A sheet of SnCdO2 was studied in PBEsol, where its lattice constant a equals 4.089 Å, its mean distance to the nearest neighbour equals 2.193 Å, its height between the outermost atoms equals 1.725 Å and its mean distance from Cd to its 4 nearest neighbours equals 2.164 Å. Cu substituting for Ni (site 2 of 2) in MgNi4S8 in R-3m (1 in 8) was studied in PBE, where its lattice constant a equals 6.782 Å, its lattice constant c equals 18.05 Å, its mean distance from the doped site to its 6 nearest neighbours equals 2.396 Å and its change in volume per atom equals 1.471 %. A tin substitutional on hafnium in t-HfO2 (1 in 8) was studied in r2SCAN, where its lattice constant a equals 3.566 Å. α-quartz SiO2 was studied in PBEsol, where its lattice constant a equals 4.950 Å, its lattice constant c equals 5.442 Å, its density equals 2.592 g/cm³, its mean distance to the nearest neighbour equals 1.619 Å and its shortest distance between two atoms equals 1.619 Å. When SiO2 (P3121) is measured, a = 4.913, c = 5.405 Å (α-quartz) and the density is 2.65 g/cm³ (α-quartz (low quartz)). ordered RuGe0.5Si0.5 in P21 was studied in PBE, where its lattice constant a equals 4.806 Å, its lattice constant b equals 4.815 Å, its lattice constant c equals 4.825 Å, its density equals 9.008 g/cm³, its mean distance to the nearest neighbour equals 2.428 Å and its β of the conventional cell equals 91.03 °. Within PBE+D3(BJ), PtS2 in P-3m1 is found to have a lattice constant a of 3.584 Å, a lattice constant c of 4.644 Å, a density of 8.333 g/cm³, a mean distance to the nearest neighbour of 2.396 Å and a mean spacing of the layers of 4.644 Å. Experimentally, it has a = 3.54, c = 5.02 Å (CdI2 type (C6)) and a density of 7.85 g/cm³ (300 K). GeSSe in P3m1 was studied in PBE+D3(BJ), where its lattice constant a equals 3.498 Å and its lattice constant c equals 11.69 Å. Within r2SCAN, a silver substitutional on zinc in ZnSnSb2 in I-42d (25% Ag) is found to have a lattice constant a of 6.303 Å, a lattice constant c of 12.83 Å, a mean distance from the doped site to its 4 nearest neighbours of 2.691 Å and a change in volume per atom of 0.891 %.